When PtCuSb (space group F-43m) is calculated with SevenNet-l3i5 (machine-learned potential), the lowest optical phonon at the zone centre (negative if imaginary) is 109.7 cm⁻¹.
We ran SevenNet-0 (machine-learned potential) on AgSc2GeN4 (space group P-6m2) and found that its lowest optical phonon at the zone centre (negative if imaginary) is 79.58 cm⁻¹.